Calculated properties

Formula & Case & Functional & Remark & Result \\
\hline
glassy InGaZnO₄ & In atom (neighbours O at 2.02, 2.07, 2.08 and 2.18 Å; nearest metal Ga at 2.98 Å; 1.85 Å from the defect) at an O vacancy with one H 4.1 Å away (charge 0; as H on metal; the missing O was bonded to 2 In, 1 Ga and 1 Zn; the metals nearest to the vacant site are In at 1.9 Å, In at 2.1 Å, Zn at 2.2 Å, Ga at 3.3 Å and Ga at 3.4 Å) & HSE06 on r2SCAN geometries & a learned potential made the glass; it may ionize in a larger cell; this form is never the stable one in HSE06 & l = 0 component of the spin population in the atom's PAW augmentation sphere 0.015 electrons; p-projected spin density integrated over the atomic PAW sphere 0.018 electrons; d contribution to the atomic spin moment inside the PAW sphere 0.012 electrons \\
amorphous gallium zinc oxide with an atomic Ga:Zn ratio of 1:1 & O atom (neighbours Ga at 1.86 Å (which has 4 O), Ga at 1.86 Å (3 O), Zn at 2.01 Å (4 O); 2.89 Å from the defect) at an O vacancy holding one H (charge 0; as H on metal; the missing O was bonded to 2 Ga and 1 Zn; nearest metals Ga at 1.8 Å, Ga at 1.8 Å, Ga at 3.5 Å, Zn at 3.6 Å and Zn at 3.6 Å) & LAK on r2SCAN geometries & a learned potential made the glass; this form is never the stable one in HSE06 & l = 0 component of the spin population in the atom's PAW augmentation sphere 0.009 electrons; p-projected spin density integrated over the atomic PAW sphere 0.069 electrons \\
amorphous In-Ga-Zn oxide (In:Ga:Zn = 1:1:2) & In atom (neighbours O at 2.10, 2.12, 2.23, 2.24 and 2.26 Å; nearest metal Ga at 3.11 Å; 1.98 Å from the defect) at an O vacancy with one H 3.6 Å away (charge 0; as H on metal; the missing O was bonded to 1 In, 1 Ga and 2 Zn; the metals nearest to the vacant site are In at 2.0 Å, In at 2.0 Å, Zn at 2.1 Å, Ga at 2.6 Å and Zn at 3.3 Å) & LAK on r2SCAN geometries & a learned potential made the glass; it may ionize in a larger cell; this form is never the stable one in HSE06 & l = 0 component of the spin population in the atom's PAW augmentation sphere 0.047 electrons; p-projected spin density integrated over the atomic PAW sphere 0.033 electrons; d contribution to the atomic spin moment inside the PAW sphere 0.009 electrons \\
amorphous In-Ga-Zn-O (In:Ga:Zn = 3:1:2) & O atom (neighbours Ga at 1.83 Å (which has 4 O), In at 2.06 Å (6 O), In at 2.13 Å (4 O); 3.26 Å from the defect) at an O vacancy with one H 2.7 Å away (charge 0; as H on metal; the missing O was bonded to 1 In, 1 Ga and 2 Zn; the metals nearest to the vacant site are Ga at 1.7 Å, In at 2.0 Å, Zn at 2.8 Å, Zn at 3.0 Å and Zn at 3.0 Å) & r2SCAN & a learned potential made the glass; it may ionize in a larger cell; this form is never the stable one in HSE06 & l = 0 component of the spin population in the atom's PAW augmentation sphere 0.005 electrons; p-projected spin density integrated over the atomic PAW sphere 0.041 electrons \\
amorphous In-Ga oxide (In:Ga = 1:5) & Ga atom (neighbours O at 1.82, 1.87, 1.88 and 1.89 Å; nearest metal Ga at 2.89 Å; 6.57 Å from the defect) at an O vacancy holding one H (charge 0; as H on metal; the missing O was bonded to 1 In and 2 Ga; nearest metals Ga at 1.8 Å, Ga at 2.2 Å, In at 2.2 Å, Ga at 2.9 Å and Ga at 3.3 Å) & r2SCAN & a learned potential made the glass; it may ionize in a larger cell; this form is never the stable one in HSE06 & l = 0 component of the spin population in the atom's PAW augmentation sphere 0.007 electrons; p-projected spin density integrated over the atomic PAW sphere 0.004 electrons; d contribution to the atomic spin moment inside the PAW sphere 0.001 electrons \\
amorphous gallium zinc oxide with an atomic Ga:Zn ratio of 1:5 & O atom (neighbours Zn at 1.92 Å (which has 4 O), Zn at 1.93 Å (4 O), Zn at 2.00 Å (4 O), Zn at 2.03 Å (3 O); 6.33 Å from the defect) at an O vacancy holding one H (charge 0; as H on metal; the missing O was bonded to 2 Ga and 1 Zn; nearest metals Ga at 1.9 Å, Ga at 2.1 Å, Zn at 2.5 Å, Zn at 2.8 Å and Zn at 2.8 Å) & r2SCAN & a learned potential made the glass; it may ionize in a larger cell; this form is never the stable one in HSE06 & l = 0 component of the spin population in the atom's PAW augmentation sphere 0.008 electrons; p-projected spin density integrated over the atomic PAW sphere 0.039 electrons \\
amorphous In-Ga-Zn oxide (In:Ga:Zn = 3:2:1) & H atom (neighbours Ga at 1.63 Å (which has 4 O), In at 1.84 Å (4 O); nearest O at 2.34 and 2.35 Å) at an O vacancy with one H 3.1 Å away (charge 0; as H on metal; the missing O was bonded to 2 In and 2 Ga; the metals nearest to the vacant site are Zn at 2.2 Å, In at 2.2 Å, In at 2.3 Å, In at 2.5 Å and Ga at 3.6 Å) & r2SCAN & a learned potential made the glass; it may ionize in a larger cell; this form is never the stable one in HSE06 & l = 0 component of the spin population in the atom's PAW augmentation sphere 0.008 electrons \\
amorphous indium gallium oxide with an atomic In:Ga ratio of 1:1 & O atom (neighbours Ga at 1.87 Å (which has 4 O), Ga at 1.97 Å (4 O), In at 2.29 Å (5 O), In at 2.54 Å (6 O); 3.96 Å from the defect) at an O vacancy holding one H (charge 0; as H on metal; the missing O was bonded to 3 In and 1 Ga; nearest metals Ga at 1.7 Å, In at 2.2 Å, In at 2.7 Å, In at 2.8 Å and Ga at 3.5 Å) & HSE06 on r2SCAN geometries & a learned potential made the glass; this form is never the stable one in HSE06 & l = 0 component of the spin population in the atom's PAW augmentation sphere 0.009 electrons; p-projected spin density integrated over the atomic PAW sphere 0.063 electrons \\
amorphous In-Ga-Zn-O (In:Ga:Zn = 3:1:1) & Ga atom (neighbours O at 1.84, 1.90 and 1.91 Å; nearest metal In at 3.03 Å; 1.87 Å from the defect) with the most spin in its sphere at an O vacancy with one H 2.2 Å away (charge 0; as H on metal; the missing O was bonded to 2 In and 1 Ga; the metals nearest to the vacant site are In at 1.7 Å, Ga at 1.9 Å, In at 2.9 Å, Zn at 3.2 Å and In at 3.4 Å) & HSE06 on r2SCAN geometries & a learned potential made the glass; it may ionize in a larger cell; this form is never the stable one in HSE06 & l = 0 component of the spin population in the atom's PAW augmentation sphere 0.061 electrons; p-projected spin density integrated over the atomic PAW sphere 0.066 electrons; d contribution to the atomic spin moment inside the PAW sphere 0.010 electrons \\
amorphous gallium zinc oxide with an atomic Ga:Zn ratio of 5:1 & Ga atom (neighbours O at 1.87, 1.87, 1.91 and 1.97 Å; nearest metal Ga at 2.69 Å; 4.82 Å from the defect) at an O vacancy holding one H (charge 0; as H on metal; the missing O was bonded to 3 Ga; nearest metals Ga at 1.5 Å, Ga at 2.9 Å, Ga at 3.1 Å, Ga at 3.2 Å and Ga at 3.3 Å) & r2SCAN & a learned potential made the glass; this form is never the stable one in HSE06 & l = 0 component of the spin population in the atom's PAW augmentation sphere 0.033 electrons; p-projected spin density integrated over the atomic PAW sphere 0.041 electrons; d contribution to the atomic spin moment inside the PAW sphere 0.021 electrons \\
amorphous indium zinc oxide with an atomic In:Zn ratio of 1:5 & O atom (neighbours Zn at 1.98 Å (which has 4 O), Zn at 2.02 Å (4 O), Zn at 2.02 Å (4 O), In at 2.13 Å (4 O); 4.78 Å from the defect) at an O vacancy holding one H (charge 0; as H on metal; the missing O was bonded to 1 In and 3 Zn; nearest metals Zn at 1.9 Å, Zn at 2.2 Å, Zn at 2.2 Å, In at 2.7 Å and Zn at 3.1 Å) & r2SCAN & a learned potential made the glass; it may ionize in a larger cell; this form is never the stable one in HSE06 & l = 0 component of the spin population in the atom's PAW augmentation sphere 0.004 electrons; p-projected spin density integrated over the atomic PAW sphere 0.046 electrons \\
amorphous In-Ga-Zn oxide (In:Ga:Zn = 4:2:3) & O atom (neighbours Ga at 1.85 Å (which has 4 O), In at 2.14 Å (6 O), In at 2.26 Å (6 O); 2.76 Å from the defect) at an O vacancy with one H 2.8 Å away (charge 0; as H on metal; the missing O was bonded to 2 In and 1 Ga; the metals nearest to the vacant site are Ga at 1.8 Å, Ga at 2.3 Å, In at 2.4 Å, Zn at 2.5 Å and In at 2.9 Å) & r2SCAN & a learned potential made the glass; it may ionize in a larger cell; this form is never the stable one in HSE06 & l = 0 component of the spin population in the atom's PAW augmentation sphere 0.004 electrons; p-projected spin density integrated over the atomic PAW sphere 0.032 electrons \\
amorphous In-Ga-Zn-O (In:Ga:Zn = 1:4:1) & H atom (neighbours Ga at 1.54 Å (which has 3 O); nearest O at 2.52 and 2.63 Å) at an O vacancy with one H 4.3 Å away (charge 0; as H on metal; the missing O was bonded to 3 Ga; the metals nearest to the vacant site are Ga at 1.7 Å, Zn at 2.0 Å, In at 2.1 Å, Ga at 3.1 Å and Zn at 3.4 Å) & LAK on r2SCAN geometries & a learned potential made the glass; this form is never the stable one in HSE06 & l = 0 component of the spin population in the atom's PAW augmentation sphere 0.001 electrons \\
amorphous indium zinc oxide with an atomic In:Zn ratio of 5:1 & H atom (neighbours In at 2.07 Å (which has 5 O), In at 2.15 Å (5 O), In at 2.25 Å (4 O); nearest O at 2.60 and 2.69 Å) at an O vacancy with one H 2.5 Å away (charge 0; as H on metal; the missing O was bonded to 3 In and 1 Zn; the metals nearest to the vacant site are In at 2.0 Å, In at 2.4 Å, In at 2.5 Å, In at 2.5 Å and Zn at 3.7 Å) & HSE06 on r2SCAN geometries & a learned potential made the glass; it may ionize in a larger cell; this form is never the stable one in HSE06 & l = 0 component of the spin population in the atom's PAW augmentation sphere 0.017 electrons \\
amorphous Ga2O3 & Ga atom (neighbours O at 1.82, 1.87, 1.97 and 1.98 Å; nearest metal Ga at 2.67 Å; 3.84 Å from the defect) at an O vacancy (charge +1; the missing O was bonded to 3 Ga; nearest metals Ga at 1.9 Å, Ga at 2.2 Å, Ga at 3.1 Å, Ga at 3.1 Å and Ga at 3.2 Å) & r2SCAN & a learned potential made the glass; this form is never the stable one in HSE06 & l = 0 component of the spin population in the atom's PAW augmentation sphere 0.039 electrons; p-projected spin density integrated over the atomic PAW sphere 0.044 electrons; d contribution to the atomic spin moment inside the PAW sphere 0.013 electrons \\
amorphous In-Ga-Zn-O (In:Ga:Zn = 1:2:1) & In atom (neighbours O at 2.18, 2.19, 2.19, 2.22, 2.23 and 2.23 Å; nearest metal Ga at 3.12 Å; 3.92 Å from the defect) at an O vacancy with one H 3.8 Å away (charge 0; as H on metal; the missing O was bonded to 1 In and 2 Ga; the metals nearest to the vacant site are In at 1.5 Å, Ga at 1.8 Å, Zn at 2.3 Å, Ga at 2.8 Å and Zn at 3.7 Å) & LAK on r2SCAN geometries & a learned potential made the glass; this form is never the stable one in HSE06 & l = 0 component of the spin population in the atom's PAW augmentation sphere -0.001 electrons; p-projected spin density integrated over the atomic PAW sphere -0.001 electrons; d contribution to the atomic spin moment inside the PAW sphere 0.000 electrons \\
amorphous In-Ga-Zn oxide (In:Ga:Zn = 2:3:1) & Zn atom (neighbours O at 1.87, 1.93 and 1.99 Å; nearest metal Ga at 3.06 Å; 2.1 Å from the defect) at an O vacancy with one H 3.0 Å away (charge 0; as H on metal; the missing O was bonded to 2 Ga and 1 Zn; the metals nearest to the vacant site are Zn at 2.1 Å, In at 2.1 Å, In at 2.5 Å, Ga at 3.2 Å and Ga at 3.6 Å) & HSE06 on r2SCAN geometries & a learned potential made the glass; this form is never the stable one in HSE06 & l = 0 component of the spin population in the atom's PAW augmentation sphere 0.006 electrons; p-projected spin density integrated over the atomic PAW sphere 0.012 electrons; d contribution to the atomic spin moment inside the PAW sphere 0.010 electrons \\
amorphous In-Ga oxide (In:Ga = 2:1) & O atom (neighbours In at 2.07 Å (which has 5 O), In at 2.15 Å (6 O), In at 2.33 Å (7 O), In at 2.38 Å (7 O); 3.71 Å from the defect) at an O vacancy holding one H (charge 0; as H on metal; the missing O was bonded to 2 In and 2 Ga; nearest metals In at 1.8 Å, Ga at 2.1 Å, In at 2.5 Å, Ga at 2.9 Å and In at 3.0 Å) & r2SCAN & a learned potential made the glass; it may ionize in a larger cell; this form is never the stable one in HSE06 & l = 0 component of the spin population in the atom's PAW augmentation sphere 0.003 electrons; p-projected spin density integrated over the atomic PAW sphere 0.045 electrons \\
amorphous gallium zinc oxide with an atomic Ga:Zn ratio of 1:2 & H atom (neighbours Ga at 1.67 Å (which has 4 O), Zn at 1.75 Å (3 O); nearest O at 2.75 and 2.92 Å) at an O vacancy holding one H (charge 0; as H on metal; the missing O was bonded to 2 Ga and 1 Zn; nearest metals Zn at 1.7 Å, Ga at 2.1 Å, Ga at 2.1 Å, Ga at 3.4 Å and Zn at 3.4 Å) & r2SCAN & a learned potential made the glass; it may ionize in a larger cell; this form is never the stable one in HSE06 & l = 0 component of the spin population in the atom's PAW augmentation sphere 0.013 electrons \\